Simulation summary

Compound & Case & Method & Remark & Result \\
\hline
gaseous 4-CF3C6H4NH2⁺ & doublet, cation of: 4-(trifluoromethyl)aniline & ωB97X-D3(BJ) & - & Hirshfeld spin population of the NH$_2$ fragment 0.30; lowest Hirshfeld spin population on one C atom that bears no H 0.02; highest Hirshfeld spin population on one C atom that bears no H 0.28; min. Hirshfeld spin on one CH group -0.05; highest Hirshfeld spin population on one CH group 0.19; Hirshfeld spin population on each F atom 0.01 \\
Si(111) with a full layer of F, one on each top Si atom & etch step (*Si)3Si• + BCl3(g) → (*Si)3SiCl + BCl2(g) (the dangling bond taking Cl from BCl3), lateral cell area of 1.15 nm² & HSE06-D3(BJ)//r2SCAN+rVV10 with a ωB97M-V cluster correction & r2SCAN+rVV10 missed its lab check on barriers; semilocal DFT tends to lower or remove radicals' barriers & forward activation barrier starting from the adsorbed reactant 1.31 eV; saddle-point energy relative to the separated reactants 1.00 eV; reverse activation barrier relative to the adsorbed products 0.25 eV; highest overall barrier between any state and a later state, with the desorption step counted 1.31 eV \\